r2SCAN meta-GGA run on YNi2Si2 [P4/nmm] finished: average Bader volume of Y = 14.1 Å³, average Bader volume of Ni = 14.7 Å³, average Bader volume of Si = 14.9 Å³
r2SCAN meta-GGA run on Pt6AgSn intermetallic [P4/mmm] finished: average Bader volume of Pt = 16.8 Å³, average Bader volume of Ag = 13.6 Å³, average Bader volume of Sn = 13.1 Å³
r2SCAN+rVV10 run on TcTl2I2Br4 [C2/m] finished: average Bader volume of Tl = 30.9 Å³, average Bader volume of Tc = 14.4 Å³, average Bader volume of I = 40.3 Å³, average Bader volume of Br = 32.9 Å³
r2SCAN+rVV10 run on C15H18O7 [P21] finished: average Bader volume of C = 8.0 Å³, average Bader volume of H = 5.9 Å³, average Bader volume of O = 16.1 Å³
r2SCAN+rVV10 run on potassium strontium beryllium chloride (KSrBeCl5) [C2/c] finished: average Bader volume of K = 22.8 Å³, average Bader volume of Sr = 18.8 Å³, average Bader volume of Be = 1.9 Å³, average Bader volume of Cl = 36.0 Å³
r2SCAN+U run on FeSeO3F [P21/c] finished: average Bader volume of Fe = 7.6 Å³, average Bader volume of Se = 14.2 Å³, average Bader volume of O = 14.2 Å³, average Bader volume of F = 13.1 Å³
r2SCAN+rVV10 run on Cs3SbS3 [P213] finished: average Bader volume of Cs = 39.4 Å³, average Bader volume of Sb = 33.9 Å³, average Bader volume of S = 37.9 Å³
r2SCAN meta-GGA run on yttrium iridium telluride (Y4IrTe) [Pnma] finished: average Bader volume of Y = 20.0 Å³, average Bader volume of Ir = 39.4 Å³, average Bader volume of Te = 40.6 Å³
r2SCAN+U run on Ra2CmMoO6 [I4/mmm] finished: average Bader volume of Ra = 25.9 Å³, mean Bader volume per curium atom = 16.3 Å³, average Bader volume of Mo = 9.3 Å³, average Bader volume of O = 13.7 Å³
r2SCAN meta-GGA run on Y2Zn3 intermetallic [Immm] finished: average Bader volume of Y = 18.1 Å³, average Bader volume of Zn = 23.0 Å³
r2SCAN meta-GGA run on Co4ZnGa11 [P2/m] finished: average Bader volume of Co = 13.0 Å³, average Bader volume of Zn = 14.3 Å³, average Bader volume of Ga = 16.1 Å³
r2SCAN+rVV10 run on SrBiSb2 [P4/mmm] finished: average Bader volume of Sr = 19.0 Å³, average Bader volume of Bi = 32.1 Å³, average Bader volume of Sb = 33.9 Å³
r2SCAN meta-GGA run on La2Pt7Ga12 intermetallic [P-6] finished: average Bader volume of La = 21.2 Å³, average Bader volume of Pt = 22.9 Å³, average Bader volume of Ga = 13.6 Å³
r2SCAN meta-GGA run on ScZrRu2 intermetallic [Fm-3m] finished: average Bader volume of Sc = 9.9 Å³, average Bader volume of Zr = 13.2 Å³, average Bader volume of Ru = 22.0 Å³
r2SCAN+rVV10 run on La5P4O [I4] finished: average Bader volume of La = 22.5 Å³, average Bader volume of P = 31.7 Å³, average Bader volume of O = 18.6 Å³
r2SCAN meta-GGA run on La2ScAu3Ge4 [P-4m2] finished: average Bader volume of La = 23.0 Å³, average Bader volume of Sc = 12.1 Å³, average Bader volume of Au = 25.0 Å³, average Bader volume of Ge = 20.7 Å³